Computed values

Calculations on Ga₃Co₂La₃ (#12) with r2SCAN meta-GGA yield a mean Bader charge (La) of 1.22 e, a mean Bader charge (Co) of -0.74 e and a mean Bader charge (Ga) of -0.72 e.

Calculations on Li2Ca2Ta3O10 (I4/mmm) with r2SCAN meta-GGA yield a plasma frequency of 2.53 eV, a rms Fermi velocity of 4.33 ×10⁵ m/s, a resistivity times mean free path of 42.9 ×10⁻¹⁶ Ω m², a lowest plasma frequency of 0.19 eV, a highest plasma frequency of 3.09 eV and a resistivity times mean free path along best axis of 29.0 ×10⁻¹⁶ Ω m².

Calculations on SrBaSi (#62) with r²SCAN shifted to the HSE06 gap yield a calculated onset above band gap of 0.01 eV, an onset of direct absorption at 10 per μm of 1.35 eV, a direct absorption at 589 nm of 55 per μm and an efficiency of an ideal solar cell 0.5 μm thick by direct absorption of 29.2 %.

With r2SCAN meta-GGA, we obtain for YPd6Zn (P4/mmm) an interband ε2 (3 eV) of 16 and an interband ε2 (5 eV) of 7.0.